With rev-vdW-DF2, we obtain for Ir(CH2CHCHCH2) on the (111) surface of iridium (remark: this method missed its lab check) a formation energy (reference species: Ir(s), CH4(g), H2(g)) of 3.75 eV.
With DD-PBE0, we obtain for self-trapped holes (a peroxide at charge +2) in amorphous In-Ga-Zn oxide (In:Ga:Zn = 3:1:2) (on atoms within a few Å of an O site at the top of the valence band, originally bonded to Ga at 1.97 Å, Zn at 1.97 Å, Zn at 2.01 Å, Zn at 2.03 Å, Fermi level at the conduction band minimum, against the perfect film) (remark: a learned potential made the glass; not checked against measurements, and a related check on crystals missed; a single hole may be bound too weakly; one site in one model) an E_form, charge state +1 of 2.01 eV.
With RPBE//rev-vdW-DF2, we obtain for Ru(dmbd)(CO)2 adsorbed on Ru/Si-terminated CsCl-type RuSi(110) (dmbd: 2,3-dimethylbutadiene) (remark: the same calculation in rev-vdW-DF2 missed its lab check) a formation energy w.r.t. Ru(s) + CH4(g) + H2O(g) + H2(g) of 9.95 eV.
Calculations on O_i defect in amorphous In-Ga-Zn oxide, cation ratio In:Ga:Zn = 3:2:1 (at a site where it rests at charge 0 as a peroxide ion, with O bonded to Ga at 1.93 Å, In at 2.28 Å, and O bonded to In at 2.25 Å, Fermi level at the conduction band minimum, against ½O2) with DD-PBE0 (remark: a learned potential made the glass; not checked against measurements, and a related check on crystals missed; a single hole may be bound too weakly; one site in one model; a lower form of another sort isn't counted) yield an E_form, charge state -1 of 0.52 eV.
Calculations on CH3C(O)2CHC(C)O on the (110) surface of molybdenum with optB88-vdW//rev-vdW-DF2 (remark: the same calculation in rev-vdW-DF2 missed its lab check) yield a formation energy taking CH4(g), H2O(g) and H2(g) as reference states of 2.64 eV.
With DFT-r2SCAN, we obtain for interstitial Cl in a-InGaZnO4 at a reduced density of 5.53 g/cm³ (vs. ½Cl2, Fermi level set to the CB edge, relaxed site structure for q = -1: twofold-coordinated chloride, r(Cl–Zn) = 2.27 Å and 2.49 Å) (remark: a learned potential made the glass; not checked against measurements; one site in one model) an E_form, charge state -1 of -1.59 eV.
Calculations on PH2 adsorbed on the Al-terminated RuAl(100) surface with RPBE//rev-vdW-DF2 (remark: the same calculation in rev-vdW-DF2 missed its lab check) yield a formation energy referenced to gas-phase PH3 and H2 of -0.72 eV.
Calculations on interstitial O in amorphous Ga-Zn oxide (Ga:Zn = 1:2) (at a site where it rests at charge 0 as a peroxide ion, with O bonded to Ga at 1.95 Å, Zn at 2.07 Å, Zn at 2.25 Å, and O bonded to Zn at 2.07 Å, Zn at 2.09 Å, Fermi level at the conduction band minimum, against ½O2) with HISS (remark: a learned potential made the glass; not checked against measurements, and a related check on crystals missed; a single hole may be bound too weakly; one site in one model) yield an E_form, charge state -1 of -1.00 eV.